Computed values

| Compound | Symmetry | Method | Volume [Å³ per atom] |
|---|---|---|---|
| BaAu$_{2}$P$_{2}$ | I4/mmm | PET-OMat-S (machine-learned potential) | 22 |